Simulation summary

LDA on r2SCAN+rVV10 geometries predicts that a ferroelectric o-phase (Pca21) HfO₂ (111) layer between two grounded Ru (0001) contacts (6 cation planes thick, hcp Ru strained to fit the film, abrupt single-domain model, polarization counted from cubic fluorite) (remark: the same calculation in HSE06 missed its lab check) has an electron barrier (interface that the polarization points away from) of 1.75 eV, an electron barrier (interface that the polarization points toward) of 1.93 eV, a hole barrier (interface that the polarization points away from) of 2.53 eV and a hole barrier (interface that the polarization points toward) of 2.35 eV.
r2SCAN+rVV10 gives a metal-ferroelectric-metal stack of (111)-oriented Pca2_1 Hf₀.₅Zr₀.₅O₂ and Ag(111) electrodes at zero bias (6 cation planes thick, ordered alloy, fcc Ag strained to fit the film, abrupt single-domain model, polarization counted from cubic fluorite) (remark: the same calculation in HSE06 missed its lab check; the electrode is strained by up to 6.6%; an electrode reconstructed) an electron barrier (interface that the polarization points away from) of 1.65 eV, an electron barrier (interface that the polarization points toward) of 0.97 eV, a hole barrier (interface that the polarization points away from) of 2.93 eV and a hole barrier (interface that the polarization points toward) of 3.61 eV.
PBEsol on r2SCAN+rVV10 geometries gives a shorted capacitor of tetragonal (P4mm) PbTiO3 (001) between Pt(001) electrodes (17 cation planes thick, ending in TiO2, fcc Pt strained to fit the film, abrupt single-domain model) (remark: the same calculation in HSE06 missed its lab check; a band edge may be pinned at the Fermi level) an electron barrier (interface that the polarization points away from) of 0.64 eV, an electron barrier (interface that the polarization points toward) of 0.16 eV, a hole barrier (interface that the polarization points away from) of 1.04 eV and a hole barrier (interface that the polarization points toward) of 1.52 eV.
HSE06 band edges on the r2SCAN+rVV10 line-up gives a metal-ferroelectric-metal stack of (111)-oriented Pca2_1 ZrO₂ and Al(111) electrodes at zero bias (6 cation planes thick, fcc Al strained to fit the film, abrupt single-domain model, polarization counted from cubic fluorite) (remark: this method missed its lab check) an electron barrier (interface that the polarization points away from) of 1.29 eV, an electron barrier (interface that the polarization points toward) of 1.40 eV, a hole barrier (interface that the polarization points away from) of 4.25 eV and a hole barrier (interface that the polarization points toward) of 4.14 eV.
RPBE on r2SCAN+rVV10 geometries predicts that a shorted capacitor of polar (Pca21) ZrO2 (111) between Rh(111) electrodes (6 cation planes thick, fcc Rh strained to fit the film, abrupt single-domain model, polarization counted from cubic fluorite) (remark: the same calculation in HSE06 missed its lab check) has an electron barrier (interface that the polarization points away from) of 1.68 eV, an electron barrier (interface that the polarization points toward) of 1.79 eV, a hole barrier (interface that the polarization points away from) of 2.24 eV and a hole barrier (interface that the polarization points toward) of 2.13 eV.
spin-polarized r2SCAN+rVV10 on geometries relaxed without spin predicts that ferroelectric orthorhombic (Pca2_1) Hf₀.₅Zr₀.₅O₂(111) sandwiched between short-circuited N-terminated VN(111) electrodes (6 cation planes thick, ordered alloy, rock-salt VN strained to fit the film, abrupt single-domain model, polarization counted from cubic fluorite) (remark: the same calculation in HSE06 missed its lab check; the electrode is strained by up to 6.9%; an electrode reconstructed) has an electron barrier (interface that the polarization points away from) of 1.68 eV, an electron barrier (interface that the polarization points toward) of 1.52 eV, a hole barrier (interface that the polarization points away from) of 2.90 eV and a hole barrier (interface that the polarization points toward) of 3.06 eV.
LDA on r2SCAN+rVV10 geometries predicts that a wurtzite-phase Al₀.₇₅Sc₀.₂₅N(0001) layer between two nickel (111) contacts held at the same potential (8 cation planes thick, ordered alloy with zigzag chains of the rarer cation, fcc Ni strained to fit the film, abrupt single-domain model) (remark: the same calculation in HSE06 missed its lab check) has an electron barrier (interface that the polarization points away from) of 1.73 eV, an electron barrier (interface that the polarization points toward) of 1.99 eV, a hole barrier (interface that the polarization points away from) of 1.81 eV and a hole barrier (interface that the polarization points toward) of 1.55 eV.
PBEsol with a finer k-mesh on r2SCAN+rVV10 geometries predicts that a CoSi₂(001)/t-ZrO₂(100)/CoSi₂(001) capacitor (P42/nmc film, Si-terminated electrodes) under short-circuit boundary conditions (8 cation planes thick, clamped to the polar phase's lattice, pseudocubic indices, fourfold axis in the plane along the polar phase's long axis, fluorite-type CoSi2 strained to fit the film, abrupt single-domain model) (remark: the same calculation in HSE06 missed its lab check; the film's middle turned polar) has an electron barrier (mean of both interfaces) of 1.25 eV and a hole barrier (mean of both interfaces) of 2.58 eV.
PBEsol with a finer k-mesh on r2SCAN+rVV10 geometries gives ferroelectric t-BaTiO₃(001) (P4mm) between (001)-oriented platinum plates with no voltage across them (17 cation planes thick, ending in BaO, fcc Pt strained to fit the film, abrupt single-domain model) (remark: the same calculation in HSE06 missed its lab check) an electron barrier (interface that the polarization points away from) of 0.47 eV, an electron barrier (interface that the polarization points toward) of 0.91 eV, a hole barrier (interface that the polarization points away from) of 1.37 eV and a hole barrier (interface that the polarization points toward) of 0.92 eV.
LDA on r2SCAN+rVV10 geometries predicts that a P4mm BaTiO₃(001) ferroelectric capacitor with RuO₂-terminated SrRuO₃(001) top and bottom electrodes in short circuit (17 cation planes thick, ending in BaO, at -1% biaxial strain, cubic perovskite SrRuO3 strained to fit the film, abrupt single-domain model) (remark: the same calculation in HSE06 missed its lab check; sensitive to spin; a band edge is near the Fermi level in r2SCAN+rVV10, so carriers may spill into the film) has an electron barrier (interface that the polarization points away from) of 0.82 eV, an electron barrier (interface that the polarization points toward) of -0.06 eV, a hole barrier (interface that the polarization points away from) of 0.96 eV and a hole barrier (interface that the polarization points toward) of 1.84 eV.
r2SCAN+rVV10 gives a short-circuited CoSi₂(111)/Al₀.₇₅Sc₀.₂₅N(0001)/CoSi₂(111) capacitor with a wurtzite film and Si-terminated electrodes (8 cation planes thick, ordered alloy with zigzag chains of the rarer cation, fluorite-type CoSi2 strained to fit the film, abrupt single-domain model) (remark: the same calculation in HSE06 missed its lab check; an electrode reconstructed) an electron barrier (interface that the polarization points away from) of 1.44 eV, an electron barrier (interface that the polarization points toward) of 1.92 eV, a hole barrier (interface that the polarization points away from) of 2.70 eV and a hole barrier (interface that the polarization points toward) of 2.22 eV.
r2SCAN+rVV10 predicts that a shorted capacitor of tetragonal (P4mm) PbTiO3 (001) between RuO2-ended SrRuO3(001) electrodes (17 cation planes thick, ending in PbO, cubic perovskite SrRuO3 strained to fit the film, abrupt single-domain model, with Sr in place of all the outermost cations at its top interface, polarized away from the top interface) (remark: the same calculation in HSE06 missed its lab check; sensitive to spin; a band edge is near the Fermi level in r2SCAN+rVV10, so carriers may spill into the film) has an electron barrier (interface that the polarization points away from) of 1.68 eV, an electron barrier (interface that the polarization points toward) of 0.20 eV, a hole barrier (interface that the polarization points away from) of 0.27 eV and a hole barrier (interface that the polarization points toward) of 1.75 eV.